Simulation summary

- one Hf atom on free-standing monolayer 1H-MoSe2 with O in place of one Se of the upper face, where it lands from below: r²SCAN+rVV10 (remark: this method missed its lab check) vertical displacement from the sheet midplane, upward positive -2.61 Å
- bare (1̄11) surface of the monoclinic polymorph of ZrO₂, ordered monolayer of the phosphonic acid C11H25O4P (R-PO(OH)2 → RPO3H* + H*, R = 11-hydroxyundecyl, H* on a surface anion), coverage 4.51 molecules nm⁻², 2 per surface cell: optB88-vdW on rev-vdW-DF2 geometries (remark: not checked against measurements; a proton has passed between the heads, so the equation gives their average form) SAM formation energy per molecule vs the unfunctionalized surface and gas-phase precursor (negative if exothermic) -3.98 eV
- α-quartz SiO₂(101̄0) surface with 7.6 vicinal silanols/nm², band of the antisymmetric Si-C stretch of CH3 bonded to Si (mixed with the rock of CH3 bonded to Si; one mode per cell) at the reacting site after the step O-H* + SiMe3(NMe2) → O-SiMe3* + HNMe2, supercell cross-section 1.3 nm²: r²SCAN+rVV10 (remark: the product may have lower forms; less sure, as it couples to atoms that were held) proportion of the band due to the named motion 40 %
- rhodium [Fm3̄m], H-O pair (interstitial H and interstitial O), 108-site supercell, pair separation 3.26 Å, 1 common host neighbor, H coordinated by 6 Rh and O by 4 Rh: r²SCAN relaxation volume difference ΔΩ_rel (pair minus sum of isolated defects) 0.1 Å3, maximum displacement d_max of the host atoms 0.27 Å, net Bader charge of hydrogen -0.08 e, shortest hydrogen-rhodium distance 1.83 Å, net Bader charge of oxygen -0.85 e, shortest oxygen-rhodium distance 1.91 Å
- interstitial H in amorphous In-Hf oxide (In:Hf = 5:1), 155-atom sample no. 2: HSE06 (relaxed in HSE06) + transition-state theory with r²SCAN prefactors (remark: a learned potential made the glass; the activation energy is too high, to judge by measurements on In-Ga-Zn oxides) log10 of the defect diffusivity in cm²/s, charge +1, 100 °C -16.7, log10 of the defect diffusivity in cm²/s, charge +1, 200 °C -13.5, log10 of the defect diffusivity in cm²/s, charge +1, 300 °C -11.4, log10 of the defect diffusivity in cm²/s, charge +1, 400 °C -9.9
- Si(111), with one H on each top Si atom, ordered monolayer of the alkene C8H3F5 (Si-H* + R-CH=CH2 → Si-CH2CH2R*, R = pentafluorophenyl), 2.61 molecules per nm², 1 per cell: rev-vdW-DF2 (remark: this kind of calculation missed its lab check) molecular layer thickness, taken as the vertical distance from the uncoated surface's top atom to the layer's top atom, H not counted 8.2 Å
- reaction HF* → F* + H* on Si-terminated PtSi(011) (axes b < a < c) precovered with 5.7 F per nm², cell cross-section 1.58 nm^2: rev-vdW-DF2 (remark: the surface itself rearranges; counts from the reactant's rearranged layer; the top may be too high, as its layer is in a higher form than the reactant's) fluorine-hydrogen distance in the activated complex (bond being broken) 1.20 Å, magnitude of the imaginary frequency at the transition state in the rigid-slab approximation 858 cm⁻¹, net adsorbate charge at the transition state from Bader analysis -0.34 e, ΔE_ZPE‡ for the forward reaction -0.15 eV
- amorphous In-Zn oxide (In:Zn = 5:1), In atom (with a share of the trapped electrons; neighbours O at 2.13, 2.18, 2.29 and 2.38 Å; nearest metal In at 2.83 Å; 3.25 Å from the defect) at interstitial H (charge -1; as a hydroxyl; nearest metals In at 2.4 Å, Zn at 2.5 Å, In at 2.7 Å, In at 2.9 Å and In at 2.9 Å): r²SCAN (remark: not checked against measurements; a learned potential made the glass; it may ionize in a larger cell; metals trap two of the electrons, and in HSE06 such forms are almost never as stable as charge +1; without the cell's charged background, about 0.2 eV higher per unit of positive charge; with the core hole its sign may differ) initial-state indium 1s core-electron binding energy minus its mean value in the film without defects 0.47 eV, ΔEB(In 1s, initial state) with respect to the same site in the defect-free cell 0.22 eV
- W2N [I41/amd], Cr migration by the interstitial mechanism: PBEsol on r²SCAN geometries (remark: not checked against measurements; the host's order may not be its lowest) 3D migration barrier 0.73 eV, solution energy at the highest saddle point, relative to bulk Cr 6.06 eV
- wurtzite aluminum nitride, complex of substitutional titanium on the aluminum site and substitutional yttrium on the aluminum site, charge 0, spin 1/2, about Cs symmetry, nucleus: Al with 4 N at 1.87 to 1.91 Å, 2.95 Å from the atom with the most spin, mean of 2 alike: HSE ²⁷Al quadrupolar coupling constant -2.73 MHz, nuclear quadrupole coupling asymmetry η 0.87, spin density integrated over the atom's Voronoi cell 0.003 electrons
- clean Ir(111), ordered monolayer of the thiol C2H6S (R-SH → RS* + ½ H2, R = ethyl), coverage 5.24 molecules nm⁻², 1 per surface cell: r²SCAN+rVV10 on rev-vdW-DF2 geometries (remark: not checked against measurements) WF of the uncoated surface 5.64 eV
- ZrCpCl3 adsorbed on Al-terminated D023-ZrAl3(110): RPBE//rev-vdW-DF2 (remark: the same calculation in rev-vdW-DF2 missed its lab check) binding energy to the surface (negative if bound) -0.15 eV, ΔEf [Zr(s), CH₄(g), HCl(g), H₂(g) reference] 1.06 eV
- polar o-Hf₀.₅Zr₀.₅O₂ co-doped on the cation sublattice with Ge (6.25%) and Ti (6.25%), at zero stress, one Hf₁₄Zr₁₄Ge₂Ti₂O₆₄ SQS realization, spatially uniform switching, roles of polar and spacer layers exchanged: r²SCAN (remark: the same calculation in r2SCAN+rVV10 missed its lab check; another path to the same state is lower; real films switch at far lower fields) intrinsic switching field from the maximum slope of the energy path, forward 4.7 MV/cm, intrinsic coercive field from the maximum slope of the switching path, backward 6.1 MV/cm
- HfO₂(001) (monoclinic, clean surface), F atom (bonded to 2 Hf of the surface) of reacted SiF4 (split into F3Si (on Hf and O) and F (on Hf)), at a coverage of 0.95/nm²: PBEsol ΔSCF on r²SCAN+rVV10 geometries (remark: not checked against measurements; the surface is metastable, as it has a lower form; other products may be lower) F 1s binding energy shift relative to F bonded to Si in gas-phase SiF₄ -3.94 eV
- gaseous Ga(OH)(Me-amd)2, name: bis(N,N'-dimethylacetamidinato)(hydroxo)gallium: B2GP-PLYP-D3(BJ)//ωB97X-D3(BJ) (remark: not checked against measurements; the ion is at best metastable) vertical photodetachment energy of the anion in its rearranged form 2.40 eV
- the gas-phase protolysis SiH(N(CH3)2)3 + HBr → SiHBr(N(CH3)2)2 + HN(CH3)2: ωB97X-D3(BJ) singlet TS entropy with respect to the isolated reactants (step 2 of 2, 298 K, 1 bar) -158.7 J/(mol K), zero-point part of the activation enthalpy with respect to the separated reactants in step 2 of the 2-step singlet mechanism 24.3 kJ mol⁻¹
- Sb atom occupying an Ta site in amorphous Ta₄₀W₃₅Si₂₅, average over sites: r²SCAN (remark: not checked against measurements; a learned potential made the glass; only 1 site gave a value; sites were chosen for an easy hop of the host's atom) E_bind to an adjacent Ta vacancy (> 0 for attraction) 0.67 eV, energy barrier for hopping into an adjacent Ta vacancy 0.09 eV, ΔEa vs Ta self-diffusion, vacancy hop (barrier difference − binding) -1.05 eV
- the reaction AlH(CH3)2* → AlH(CH3)* + CH3* on Al/Ni-terminated NiAl(110) precovered with 5.3 CH3 per nm², 0.94 nm² cell: r²SCAN+rVV10//rev-vdW-DF2 (remark: this method puts whole depositions too far uphill) ΔEr (each adsorbed species calculated separately) 0.19 eV
- bilayer of MoSiGeN4 (N-Si-N-Mo-N-Ge-N from the bottom) in AbBcBbA CaAbAaC stacking, stacking sequence read from the bottom up, capital letters denote anions: HSE06 on r²SCAN+rVV10 geometries (remark: not checked against measurements) computed electronic band gap 1.21 eV
- the intermediate in the aqueous cleavage of the Si-N bond of Si(OH)2F-NHSiH3 (a cluster model of silicon nitride) by H3PO4 with H3O⁺, 3 further explicit waters, etchant at 1 mol/L, its parts already together, associative path; at this point: adduct: ωB97M-V/SMD//B3LYP-D4 WBI(Si–N_leaving) 0.53, intrinsic atomic orbital (IAO) charge on the Si center 1.92 e, IAO-derived partial atomic charge on the N being displaced -0.95 e
- cobalt aluminide [Pm3̄m], (111) slab, 16.3 Å thick slab, stepped cut, 3.99 × 6.91 Å surface cell: r²SCAN work function Φ 4.61 eV
- polar o-HfO₂ co-doped on the cation sublattice with Sc (3.12%) and V (3.12%), zero pressure, one Hf₃₀ScVO₆₄ SQS: r²SCAN average low-frequency dielectric constant at constant strain 24.2, ε11^S (static, a = long axis) 21.5, εb at fixed strain (static) 26.0, clamped static relative permittivity along the polar axis c 25.2
- trimolybdenum silicide [Pm3̄n], interstitial carbon, energetically preferred site, C with 1 Si and 1 Mo neighbors, CH₄ as the C source, H₂ released: r²SCAN+rVV10 on rescaled r²SCAN geometries (remark: not checked against measurements) energy of solution ΔE_sol (ZPE not included) 4.86 eV, ZPE-corrected solution energy (ZPE from r2SCAN) 4.30 eV
- amorphous InGaZnO4, reaction Zn-O + HBr → Zn-Br + H-O of one molecule with one Zn-O bond, at one 1.98 Å bond picked as typical, with the attacked Zn bonded to 4 O, and the leaving O to 3 Zn and 1 In at angles of 86°, 109° and 114° to the bond: PBE0-D3(BJ) on r²SCAN+rVV10 geometries (remark: a learned potential made the glass; the molecule falls apart with no barrier; the attacked bond doesn't fully break) computed Γ–Γ gap of the periodic cell in the product configuration 3.11 eV
- cubic gallium arsenide, complex of substitutional sulfur on the arsenic site and a gallium vacancy defect, total magnetic moment 2 μB for q = 0 and 1 μB for q = -1: r²SCAN (remark: the spin is unsure; depends on the cell's size; from an extrapolated curve; such values missed their lab check) relaxation energy in charge state 0, from the equilibrium geometry of charge state -1 0.04 eV, dimensionless Huang–Rhys coupling constant S for the defect relaxing in charge state 0 from its charge -1 geometry 3.7
- ZrC [Fm-3m], Y migration by the vacancy mechanism, on Zr's site, paired with a vacancy of Zr: PBEsol on r²SCAN geometries (remark: not checked against measurements) vacancy–solute binding energy, positive for attraction 0.63 eV
- gaseous MgCp(vinyl), name: (cyclopentadienyl)(vinyl)magnesium: binary-encounter-Bethe (BEB) theory on Hartree-Fock orbitals with an ωB97M-V threshold (remark: not checked against measurements) incident electron energy at maximum ionization cross section 69 eV
- reactant complex of the gas-phase abstraction WH2Cp2 + CF3 → WHCp2 + CHF3, total electron spin 1/2: r²SCAN-D4//ωB97X-D3(BJ) (remark: not checked against measurements; strong spin-orbit coupling is left out) ΔH_298 with respect to the isolated reactants -39.8 kJ mol⁻¹
- bare (0001) face of beta-Si₃N₄, C atom (in C8H12Pt; bonded to 2 H and C, and to Si of the surface) of reacted Pt(MeCp)Me3 (split into C9H15Pt (on N and Si) and H (on N)), at a coverage of 0.67/nm²: r²SCAN ΔSCF on r²SCAN+rVV10 geometries (remark: its lab check passed, but had no case like this; the surface is metastable, as it has a lower form; other products may be lower) C 1s BE (vs. E_vac of the adsorbate-free surface, one-point calibration to experiment) 290.29 eV
- Al₀.₇₅Sc₀.₂₅N, layered hexagonal, buckling suppressed by constraint, cation-site dopants Zn (2.08%) and Hf (2.08%), zero pressure, one Al₃₄Sc₁₂HfZnN₄₈ SQS: r²SCAN+rVV10 ECN of Hf 4.9, mean bond length around Hf 2.077 Å, ECN of N 4.5, mean bond length around N 2.000 Å
- amorphous multicomponent oxide with In, Ga and Zn cations in a mole ratio of 5:1:3, In atom (with a share of the trapped electrons; neighbours O at 2.08, 2.25 and 2.37 Å; nearest metal Zn at 2.81 Å; 2.73 Å from the defect) at interstitial H (charge -1; as a hydroxyl; nearest metals In at 2.3 Å, Zn at 2.5 Å, In at 2.5 Å, In at 2.7 Å and Zn at 3.0 Å): r²SCAN (remark: not checked against measurements; a learned potential made the glass; metals trap two of the electrons, and in HSE06 such forms are almost never as stable as charge +1; includes a lasting rearrangement of the glass; without the cell's charged background, about 0.2 eV higher per unit of positive charge; with the core hole its sign may differ) initial-state indium 1s core-electron binding energy minus its mean value in the film without defects 0.56 eV, ΔEB(In 1s, initial state) with respect to the same site in the defect-free cell 0.27 eV
- HI adsorbed on Al/Ir-terminated IrAl(110) precovered with 4.9 I per nm², 1.02 nm² cell: optB88-vdW//rev-vdW-DF2 (remark: the same calculation in rev-vdW-DF2 missed its lab check on clean surfaces) binding energy to the surface (negative if bound) -0.58 eV, ΔE_ads relative to the clean surface (positive = weaker adsorption) 0.01 eV